Compound & Symmetry & Case & Method & Remark & Result \\
\hline
tetragonal AgAl$_3$As$_2$Te$_2$ & P$\bar{4}$m2, #115 & - & r²SCAN & - & lattice parameter along the a axis 4.140 Å; cell parameter along the c axis 12.41 Å; density ρ 4.635 g/cc; average nearest-neighbor distance ⟨d$_{NN}$⟩ 2.555 Å \\
rhombohedral LaHBrI & R3m, #160 & - & r²SCAN+D3(BJ) & without LO-TO splitting & highest phonon wavenumber at q = 0 (without LO–TO splitting) 939 cm⁻¹ \\
orthorhombic SnGe$_2$SiO$_8$ & Cmmm, #65 & - & GW (G0W0@r²SCAN) & - & calculated VBM–CBM gap 4.4 eV \\
NiPtSn2 & P-3m1 & - & r²SCAN & - & minimum optical phonon frequency ω$_{min}$ at the Γ point (imaginary modes negative) 118.0 cm⁻¹ \\
orthorhombic TaB$_2$ & Pmmn, #59 & - & BEEF-vdW & without LO-TO splitting & highest phonon wavenumber at q = 0 (without LO–TO splitting) 712 cm⁻¹ \\
tetragonal Ir$_2$RhPt & I$\bar{4}$m2, #119 & - & GGA-PBEsol & - & minimum optical phonon frequency ω$_{min}$ at the Γ point (imaginary modes negative) 138.1 cm⁻¹; ab-plane electron-phonon resistivity at 300 K 6.718 μΩ cm; 300 K lattice-scattering resistivity along c 11.18 μΩ cm; electron-phonon mass enhancement parameter λ 0.365; electron mean free path λ (300 K) 7.070 nm \\
Hf2SnS3Se3 & P3m1 & +3% biaxial strain in the (0001) plane & r²SCAN+D3(BJ) & - & lattice parameter along the a axis 3.812 Å; cell parameter along the c axis 17.86 Å; density ρ 5.976 g/cc; average nearest-neighbor distance ⟨d$_{NN}$⟩ 2.635 Å; minimum distance from S to its nearest neighbors 2.569 Å; longest center-to-vertex distance in the S coordination polyhedron 2.613 Å \\
tetragonal BaMg$_2$PtSi & I4mm, #107 & - & r²SCAN & - & ab-plane electron-phonon resistivity at 300 K 40.04 μΩ cm; 300 K lattice-scattering resistivity along c 10.89 μΩ cm; electron-phonon mass enhancement parameter λ 0.285; electron mean free path λ (300 K) 11.13 nm \\
cubic TaSi & P2$_1$3, #198 & - & r²SCAN & - & average DOS within approximately ±0.2 eV of the Fermi level 0.287 states/eV per atom \\
monoclinic La$_3$Bi$_6$SbAs$_2$ & C2/m, #12 & +1% biaxial strain parallel to (010) & GGA-PBEsol & - & minimum optical phonon frequency ω$_{min}$ at the Γ point (imaginary modes negative) 25.08 cm⁻¹ \\
Pb3Zn2SeSTe3 & Cm & - & MACE-MPA-0 (machine-learned potential) & - & formation energy -0.4 eV/atom \\
rhombohedral Pb$_4$ZnSe$_2$Te$_3$ & R3m, #160 & - & HSE & - & minimum optical phonon frequency ω$_{min}$ at the Γ point (imaginary modes negative) -28.45 cm⁻¹ \\
Sc3Co2Sn & P4/mmm & - & DFT-LDA & - & average DOS within approximately ±0.4 eV of the Fermi level 0.629 states/eV per atom; highest spin magnetic moment among all atomic sites 0.000 μB \\
Au3Co2NiO6 & C2/m & - & HISS & not the ground state & calculated VBM–CBM gap 0.0 eV \\
tetragonal ErSF & P4/nmm, #129 & - & PBEsol+U & not the ground state & calculated VBM–CBM gap 0.4 eV \\
Fr2CuAgO4 & Amm2 & - & HISS & - & volume per atom 24 Å³/atom \\